Calculated properties

[MS0] B11 TiAu, Cd_Au, sublattice concentration 1/16: density of electronic states g(E) within roughly 0.4 eV on either side of the Fermi level = 0.519 states/eV per atom
[HSE12s] Hf6GeAs2(10-10) surface (P-62m, hexagonal), 12.4 Å thick film: theoretical E_gap = 0.00 eV
[r²SCAN] Tl2HgSiSe4 (I-42m), (001) surface, 13.4 Å film: surface energy per unit area = 0.66 J m-2
[r²SCAN] ordered In0.5Ga0.5F3(11-20) surface (R-3, rhombohedral), 7.8 Å thick film: CBM depth below vacuum = 5.81 eV
[r²SCAN] LiLa2FeO6 (R-3, rhombohedral), Sc_La, sublattice concentration 1/8 (remark: not the ground state): substitution energy E_sub = 1.51 eV
[r²SCAN] MgLa2VO6 (R-3), neutral V-on-La antisite, 30-atom cell: average displacement of first-nearest-neighbor atoms away from the defect site = -0.423 Å, maximum host-atom displacement = 0.436 Å
[HSE06] Ru3Ir (P63/mmc), Cu substituting for Ru, 1 in 18: substitution energy E_sub = 1.06 eV
[r²SCAN] PdGaO2 (P63/mmc), Si substituting for Ga, 25% Si: cell length a = 2.899 Å, c-axis lattice parameter = 12.29 Å, average of the 6 shortest interatomic distances from the doping site = 1.879 Å, relative variation of the volume per atom = -1.450 %
[LDA] Na2CdSiSe4 (I-42m) (remark: doubtful: it includes the strain energy of another functional's geometry): formation energy = -0.74 eV atom⁻¹
[MACE-MPA-0 (machine-learned potential)] V7Sn (I4/mmm, tetragonal): K0 = 163 GPa
[MACE-MPA-0+D3(BJ) (machine-learned potential)] MgCdZn2Se4 (I-42m, tetragonal), Cu_Mg, sublattice concentration 1/5: substitution energy E_sub = 2.30 eV
[LDA] Ga2AlBP4 (P3m1), neutral Ga vacancy (site 1 of 2), 32-atom cell (remark: doubtful): cell spin magnetic moment = 1.044 μ_B
[HSE12s] TaMoSe4 (Pm, monoclinic), nanosheet, number of layers: 3: electron work function = 5.77 eV
[LDA] TaPtS2Se2, Cl_Se (next to 2 Pt and 1 Ta) in a sheet, 12.5% Cl substitution: density of electronic states g(E) within roughly 0.4 eV on either side of the Fermi level = 0.257 states/eV per atom
[r²SCAN] TiTaNbMo6 (Fmm2), (100) surface, 9.1 Å film: surface energy per unit area = 2.72 J m-2
[DD-RSH-CAM] ordered CdS0.5Te0.5 (Cm, monoclinic): theoretical largest energy gap near the Fermi level = 1.383 eV, theoretical E_LUMO − E_HOMO = 1.383 eV